Simulation summary

We ran r²SCAN+rVV10 on a surface Si atom (bonded to 4 Ni and Si, and to N of the adsorbate; level with the adsorbate-free surface's top heavy atom) beside intact adsorbed MeNH2 on bare NiSi(010), in the setting Pnma, whose b is the shortest axis (coverage 0.89 per nm²) (remark: the thin slab distorts; the surface is metastable, as it has a lower form) and found that its smallest bonded Si–Ni distance is 2.24 angstrom, its maximum Si–Ni bond length is 2.40 angstrom, its Si-Si bond distance is 2.45 angstrom and its Si–N bond length to the adsorbate is 1.93 angstrom.